Calculated properties

formula & space group & system & theory & theoretical band gap [eV] \\
\hline
Ba3ZnSe4 & R-3c & +0.8% uniaxial strain along [0001] & evGW@r²SCAN & 3.1 \\
BaSrNH & Cm & -2% biaxial strain parallel to (010) & r2SCAN & 2.2 \\
OsS$_{2}$Br$_{12}$ & C2/m & - & HISS & 1.9 \\
C$_{18}$H$_{10}$I$_{2}$N$_{2}$ & P2$_{1}$/c & - & SCAN & 2.3 \\